crystal & case & theory & remark & result \\
\hline
BHCl* → BH* + Cl* on Ru(0001) & - & harmonic transition-state theory on r2SCAN+rVV10//rev-vdW-DF2 & the same calculation in rev-vdW-DF2 missed its lab check on barriers & log10 of the rate constant of the forward reaction in s⁻¹ at 200 °C 8.8; log10 of the rate constant of the forward reaction in s⁻¹ at 300 °C 9.5; log10 of the rate constant of the forward reaction in s⁻¹ at 400 °C 10.0; log10 of the reverse rate coefficient in s⁻¹ per surface site at 300 °C, for unit coverages of the reacting species 4.6 \\
CH3N* → CH3* + N* on Mo(321) & - & harmonic transition-state theory on rev-vdW-DF2 & this method missed its lab check on barriers & log10 of the rate constant of the forward reaction in s⁻¹ at 200 °C -2.1; log10 of the rate constant of the forward reaction in s⁻¹ at 300 °C 0.5; log10 of the rate constant of the forward reaction in s⁻¹ at 400 °C 2.3; log10 of the reverse rate coefficient in s⁻¹ per surface site at 300 °C, for unit coverages of the reacting species -6.2 \\
the reaction CH2CHCH* → CHCHCH* + H* on Si-terminated hexagonal MoSi2(10-11) & - & harmonic transition-state theory on RPBE//rev-vdW-DF2 & - & log10 of the rate constant of the forward reaction in s⁻¹ at 200 °C 6.1; log10 of the rate constant of the forward reaction in s⁻¹ at 300 °C 7.2; log10 of the rate constant of the forward reaction in s⁻¹ at 400 °C 8.0; log10 of the reverse rate coefficient in s⁻¹ per surface site at 300 °C, for unit coverages of the reacting species 4.0 \\
dissociation of adsorbed CO into C and O adatoms on Ir(211) at an initial O coverage of 3.7 nm⁻² & simulation cell of 1.09 nm² in the surface plane & harmonic transition-state theory on optB88-vdW//rev-vdW-DF2 & the same calculation in rev-vdW-DF2 missed its lab check on clean surfaces' barriers & log10 of the rate constant of the forward reaction in s⁻¹ at 200 °C -16.9; log10 of the rate constant of the forward reaction in s⁻¹ at 300 °C -11.9; log10 of the rate constant of the forward reaction in s⁻¹ at 400 °C -8.4; log10 of the reverse rate coefficient in s⁻¹ per surface site at 300 °C, for unit coverages of the reacting species 7.1; log₁₀ of the reaction probability per gas-surface collision at 300 °C, without blocking by the layer -10.7 \\